Computed values

| formula | theory | remark | energy of mixing from Li and Mg in the Im-3m structure [meV/atom] |
|---|---|---|---|
| B2 LiMg | PET-OMAD-S (machine-learned potential) | doubtful: the cell and its end members may not have kept one structure | -69.73 |